[DFT (PBEsol)] interstitial O in a stack of amorphous Al2O3 sandwiched between TaN(001) electrodes, at interface 2, 1.8 Å away from the last atomic plane of the electrode, 8.0×10¹³ cm⁻² (remark: one site in one model; another form of the defect shifts it differently; only its sign was checked against measurements): shift of the electron barrier (positive if the effective work function rises) = 0.04 eV
[r2SCAN meta-GGA] interstitial F in a stack of amorphous HfO2 between TiN(001) electrodes with 5.2 more O per nm², 2.3 Å inside the electrode from interface 1, 8.6×10¹³ per cm² (remark: one site in one model; the defect moves or rebonds away from this site; only metastable here; includes a wider rearrangement of the stack; another form of the defect shifts it differently; only its sign was checked against measurements): shift of the electron barrier (positive if the effective work function rises) = -0.19 eV
[HSE06 hybrid DFT] H interstitial in a stack of monoclinic HfO2(010) between two W(110) electrodes, at a depth of 3.8 Å into the electrode from interface 1, 9.4×10¹³ cm⁻² (remark: one site in one model; only its sign was checked against measurements): shift of the electron barrier (positive if the effective work function rises) = -0.02 eV
[HSE06 hybrid DFT] N_O substitution in the Ru(0001)/amorphous SiO2/Ru(0001) sandwich containing 1.1 extra O per nm², N = 10.5×10¹³ cm⁻², 1.2 Å from the electrode's outermost plane at interface 1, site with 1 Ru and 1 Si bonds (remark: one site in one model; the defect moves or rebonds away from this site; run without spin; only its sign was checked against measurements): shift of the electron barrier (positive if the effective work function rises) = -0.22 eV
[r2SCAN meta-GGA] H_i in the Mo(110)/a-SiO2/Mo(110) stack with 1.8 excess O per nm², at interface 1, 1.0 Å away from the last atomic plane of the electrode, 8.9×10¹³ cm⁻² (remark: one site in one model; only its sign was checked against measurements): shift of the electron barrier (positive if the effective work function rises) = 0.02 eV
[r2SCAN meta-GGA] H substituting for O in a stack of amorphous SiO2 sandwiched between TaN(001) electrodes, with 4.0 nm⁻² of excess O, N = 8.0×10¹³ cm⁻², 2.6 Å from the electrode's outermost plane at interface 1, site with 1 Si and 1 Ta bonds (remark: one site in one model; only its sign was checked against measurements): shift of the electron barrier (positive if the effective work function rises) = -0.22 eV
[HSE06 hybrid DFT] C on O's site in a stack of amorphous Al2O3 between TiN(001) electrodes with 5.2 more O per nm², 2.0 Å from the electrode's outer plane at interface 1, at a site bonded to 2 Al + 1 Ti, 8.6×10¹³ per cm² (remark: one site in one model; another form of the defect shifts it differently; only its sign was checked against measurements): shift of the electron barrier (positive if the effective work function rises) = -0.01 eV
[HSE06 hybrid DFT] interstitial N in a stack of amorphous HfO2 between TaN(001) electrodes, 2.1 Å from the electrode's outer plane at interface 1, 8.0×10¹³ per cm² (remark: one site in one model; only its sign was checked against measurements): shift of the electron barrier (positive if the effective work function rises) = 0.18 eV